At the HSE06 hybrid DFT level, MnPdLaGe2 (space group I-4m2) (remark: doubtful: it includes the strain energy of another functional's geometry) shows a formation energy per atom of -0.84 eV atom⁻¹.
At the GGA-PBEsol level, Al4ScLa (space group F-43m) shows a formation energy per atom of -0.44 eV atom⁻¹.
According to r2SCAN meta-GGA, IrSiTe (space group P21/c) has a formation energy per atom of -0.56 eV atom⁻¹.
According to DFT-LDA, MnCoPt2Ni2 (space group P2/m) (remark: doubtful: it includes the strain energy of another functional's geometry) has a formation energy per atom of 0.02 eV atom⁻¹.